Computed values

## In-Zn-O in the amorphous phase (In:Zn at. ratio 5:1), In atom (neighbours O at 2.09, 2.13, 2.14, 2.20, 2.26 and 2.47 Å; nearest metal In at 3.01 Å; 3.71 Å from the defect) at interstitial H (charge 0; as H on metal; nearest metals In at 2.0 Å, In at 2.1 Å, Zn at 3.1 Å, In at 3.2 Å and In at 3.5 Å)
LAK on r2SCAN geometries results
remark: a learned potential made the glass; the structure isn't a minimum in HSE06; the isotropic part lacks core polarization; this form is never the stable one in HSE06
isotropic ¹¹⁵In hyperfine coupling: -87.5 MHz
principal ¹¹⁵In hyperfine value (smallest in size): -86.0 MHz
principal ¹¹⁵In hyperfine value (middle in size): -87.8 MHz
principal ¹¹⁵In hyperfine value (largest in size): -88.9 MHz

## T-phase (P42/nmc) HfO2 (101) film with 5 layers of metal ions and vacuum on both sides, indices for (a, b, c) = (3.6, 3.6, 5.2) Å, 6 H2O(ads) per 45 Å² on each side
LDA on r2SCAN+rVV10 geometries results
remark: the same calculation in r2SCAN+rVV10 missed its lab check
surface energy (mean of both faces, relative to the crystal and free H2O at 0 K): -1.47 J/m2
energy change from the bare film (per H2O taken up, negative if favorable): -1.372 eV

## O vacancy with added F near the amorphous SiO2/amorphous InGaZnO4 interface, within non-crystalline InGaZnO4, 3.3 Å from interface no. 1
HISS results
remark: one site in one model; includes a wider rearrangement of the stack; a lower structure may be missing; not checked against measurements
passivation reaction energy (negative if exothermic) exchanging atoms with F2 molecules (Fermi level at mid-gap of amorphous InGaZnO4): -2.80 eV
passivation reaction energy (negative if exothermic) from HF, releasing 1/2 H2 (Fermi level at mid-gap of amorphous InGaZnO4): 0.24 eV

## amorphous InGaZnO4 of low density (4.75 g/cm³), O atom (neighbours Zn at 2.00 Å (which has 4 O), In at 2.03 Å (6 O), In at 2.09 Å (5 O); 3.78 Å from the defect) at an O vacancy (charge 0; the missing O was bonded to 3 In; nearest metals In at 1.9 Å, In at 2.1 Å, In at 2.4 Å, Ga at 3.3 Å and Ga at 3.6 Å)
HSE06 on r2SCAN geometries results
remark: such values missed their lab check; a learned potential made the glass
quadrupole coupling C_Q of ¹⁷O: 4.21 MHz
field-gradient asymmetry η: 0.61